{"formula": "δ-tantalum mononitride", "xc": "r2SCAN", "formation enthalpy [eV/atom]": -0.97, "measured": "TaN (phase not stated): formation enthalpy -58.2 kcal/mol (298 K)"}
{"formula": "CGePb₂", "sg": "R3m", "xc": "r2SCAN", "remark": "doubtful: it includes the strain energy of another functional's geometry", "formation enthalpy [eV/atom]": 0.96}
{"formula": "MnNi₃", "sg": "P4/mmm", "xc": "PBE", "formation enthalpy [eV/atom]": -0.06}
{"formula": "AlFeLa₂O₆", "sg": "P4/mmm", "xc": "WC", "remark": "doubtful: it includes the strain energy of another functional's geometry", "formation enthalpy [eV/atom]": -2.85}
{"formula": "AlSb2AsTe5", "sg": "P3m1", "xc": "SevenNet-0 (machine-learned potential)", "remark": "doubtful: it includes the strain energy of another functional's geometry", "formation enthalpy [eV/atom]": -0.13}
{"formula": "CGe₂Si", "sg": "P6̄m2", "xc": "PET-OMAD-S (machine-learned potential)", "formation enthalpy [eV/atom]": 0.22}
{"formula": "NiPtRu₃Si₅", "sg": "P4mm", "xc": "optB86b-vdW", "remark": "doubtful: it includes the strain energy of another functional's geometry", "formation enthalpy [eV/atom]": -0.43}
{"formula": "anti-K2NiF4-type Ba₄OSb₂", "xc": "PBEsol", "formation enthalpy [eV/atom]": -1.52}
{"formula": "ordered Cd₀.₂₅Zn₀.₇₅S", "sg": "P3m1", "xc": "WC", "remark": "doubtful: it includes the strain energy of another functional's geometry", "formation enthalpy [eV/atom]": -0.74}
{"formula": "NaGaSSe", "sg": "P3m1", "xc": "PET-OMat-S (machine-learned potential)", "remark": "doubtful: it includes the strain energy of another functional's geometry", "formation enthalpy [eV/atom]": -0.24}
{"formula": "O₂SnZn", "sg": "P4mm", "xc": "LDA", "remark": "doubtful: it includes the strain energy of another functional's geometry", "formation enthalpy [eV/atom]": -1.33}
{"formula": "Hf₂N₂O", "sg": "Cmc2₁", "xc": "PBEsol", "remark": "doubtful", "formation enthalpy [eV/atom]": -2.02}
{"formula": "Al₄Co₂PtRu", "sg": "Cmmm", "xc": "SevenNet-0 (machine-learned potential)", "formation enthalpy [eV/atom]": -0.79}
{"formula": "Ag2GaAlTe4", "sg": "I-4", "xc": "BLYP", "remark": "doubtful: it includes the strain energy of another functional's geometry", "formation enthalpy [eV/atom]": -0.28}
{"formula": "Cs3NbO8", "sg": "I-42m", "xc": "SevenNet-0 (machine-learned potential)", "formation enthalpy [eV/atom]": -1.39}
{"formula": "RhRu", "sg": "R3̄m", "xc": "PBE", "formation enthalpy [eV/atom]": 0.05}